- monoclinic Ba2CdPuO6 [No. 14]: r²SCAN+U electrons per atom (filled shells, Pu 5f) 4.7, band centre from the valence band top (filled shells, Pu 5f) -2.06 eV, electrons per atom (filled shells, O 2p) 4.9, band centre from the valence band top (filled shells, O 2p) -2.44 eV
- hexagonal HfNiPdAl [No. 186]: r2SCAN meta-GGA permittivity at 633 nm (ε1) 3.3, permittivity at 633 nm (ε2) 10
- monoclinic Rb2NaMnO4 [No. 11]: r²SCAN+U electron mass (along b) 7.0 m_e, electron mass (at 4° from [10−1]) 8.1 m_e, electron mass (at 12° from [101]) 14 m_e
- rhombohedral Sc3Hf3NbN8 [No. 166]: r2SCAN meta-GGA mean Bader charge (Sc) 1.84 e, mean Bader charge (Hf) 2.26 e, mean Bader charge (Nb) 2.32 e, mean Bader charge (N) -1.83 e
- rhombohedral YPt4CuAl2 [No. 166]: r2SCAN meta-GGA resistivity times mean free path along worst axis 32.1 ×10⁻¹⁶ Ω m²
- TaW2 [I4/mmm]: r2SCAN meta-GGA interband ε2 (0.5 eV) 30, interband ε2 (0.75 eV) 41, interband ε2 (1 eV) 39, interband ε2 (1.25 eV) 32, interband ε2 (1.5 eV) 28, interband ε2 (2 eV) 22
- SmCu4Ag [F-43m]: r2SCAN meta-GGA (remark: 4f levels left out) calculated band gap 0.00 eV
- tetragonal Y5RhS4 [No. 139]: r2SCAN meta-GGA mean Bader charge (Y) 1.74 e, mean Bader charge (Rh) -2.03 e, mean Bader charge (S) -1.66 e
- tetragonal VPd6Sn [No. 123]: r2SCAN meta-GGA resistivity times mean free path along worst axis 36.6 ×10⁻¹⁶ Ω m²
- Ba2HfZrN4 [P4mm]: r2SCAN meta-GGA shear modulus 43.9 GPa, Young's modulus 116 GPa, Poisson ratio 0.32, density 6.89 g/cm³, hydrostatic bulk modulus 107 GPa, universal anisotropy index 1.5
- tetragonal RbBa2Ni2F11 [No. 139]: r²SCAN+U electron mass (in the ab plane) 4.7 m_e
- CdMnCr4Se8 [F-43m]: r2SCAN meta-GGA nearest neighbours (Mn–Se) 2.53 Å, nearest neighbours (Cr–Se) 2.54 Å, nearest neighbours (Cd–Se) 2.59 Å
- orthorhombic Zr2CuN [No. 63]: r2SCAN meta-GGA bulk modulus 166 GPa
- hexagonal Mg14CuAl [No. 187]: r2SCAN meta-GGA bulk modulus 44 GPa
- monoclinic Ba2CoTiO6 [No. 12]: r²SCAN+U energy of formation -2.65 eV per atom
- HfSnSi2O7 [C2]: r²SCAN shifted to the HSE06 gap onset of direct absorption at 1 per μm 4.18 eV, calculated onset above band gap 0.02 eV, onset of direct absorption at 10 per μm 4.68 eV, direct absorption at 589 nm 0.00 per μm, efficiency of an ideal solar cell 0.5 μm thick by direct absorption 0.0 %
- monoclinic LiV(HPO4)(PO4) [No. 4]: r²SCAN+U magnetisation 0.086 T
- Y2In3NpTe6 [C2/m]: r²SCAN+rVV10 calculated band gap 0.25 eV
- Li2MnFe(BO3)2 [Cc]: r²SCAN+U Curie Weiss temperature 7.9 K
- monoclinic K2CePa2Se6 [No. 12]: r²SCAN+rVV10 net moment 0.36 μB per atom
- trigonal Ba6N3ClF2 [No. 164]: r²SCAN+rVV10 electrons per atom (filled shells, Ba 5p) 5.9, band centre from the valence band top (filled shells, Ba 5p) -12.50 eV, electrons per atom (filled shells, N 2p) 4.7, band centre from the valence band top (filled shells, N 2p) -0.42 eV, electrons per atom (filled shells, Cl 3p) 5.7, band centre from the valence band top (filled shells, Cl 3p) -4.60 eV
- Cs2YbFe(CN)6 [Fm-3m]: r²SCAN shifted to the HSE06 gap + SOC refractive index at long wavelengths 1.83, electronic permittivity 3.36, refractive index at 589 nm 2.17, onset of direct absorption at 1 per μm 2.17 eV, calculated onset above band gap 0.02 eV, onset of direct absorption at 10 per μm 2.29 eV
- orthorhombic tantalum(IV) telluride [No. 42]: r²SCAN+rVV10 log moment slope with log volume 1.37, hydrostatic bulk modulus 28.5 GPa
- VClF [C2/m]: HSE06 hybrid DFT sizes of the largest moments within atomic spheres (V) 2.23 μB